DFT results

trigonal HfPt2Se5Te (space group P3m1), -2.4% biaxial strain in the (0001) plane
functional: r2SCAN+D3(BJ)
perpendicular strain ε_⊥ along the (0001) normal: 3.694 %

beta-NaS (space group P63/mmc), +3% biaxial strain in the (0001) plane
functional: GGA-PBEsol
perpendicular strain ε_⊥ along the (0001) normal: -1.306 %

rhombohedral MgZn4S4Se (space group R3m), +2% biaxial strain in the (0001) plane
functional: r²SCAN
perpendicular strain ε_⊥ along the (0001) normal: -1.248 %

rhombohedral MoPd4 (space group R-3m), +1.5% biaxial strain in the (0001) plane
functional: r²SCAN
perpendicular strain ε_⊥ along the (0001) normal: -1.027 %

trigonal GeSn6C (space group P3m1), +2.4% biaxial strain in the (0001) plane
functional: r²SCAN
perpendicular strain ε_⊥ along the (0001) normal: -1.104 %

trigonal HfSn4S6Se4 (space group P3m1), +1.5% biaxial strain in the (0001) plane
functional: r2SCAN+D3(BJ)
perpendicular strain ε_⊥ along the (0001) normal: -1.106 %

A-type yttria (space group P-3m1), +2.4% biaxial strain in the (0001) plane
functional: r²SCAN
perpendicular strain ε_⊥ along the (0001) normal: -2.686 %

rhombohedral In3Ga2As4Sb (space group R3m), -1% biaxial strain in the (0001) plane
functional: r²SCAN
perpendicular strain ε_⊥ along the (0001) normal: 0.537 %

rhombohedral SnGe5C2 (space group R3m), -0.75% biaxial strain in the (0001) plane
functional: r²SCAN
perpendicular strain ε_⊥ along the (0001) normal: 0.199 %

rhombohedral Pt2Au3 (space group R-3m), -2% biaxial strain in the (0001) plane
functional: r²SCAN
perpendicular strain ε_⊥ along the (0001) normal: 2.385 %

trigonal TiSnS4 (space group P3m1), -1% biaxial strain in the (0001) plane
functional: r2SCAN+D3(BJ)
perpendicular strain ε_⊥ along the (0001) normal: 0.570 %

hexagonal ZrCuSn (space group P6_3mc), +1% biaxial strain in the (0001) plane
functional: r²SCAN
perpendicular strain ε_⊥ along the (0001) normal: -0.853 %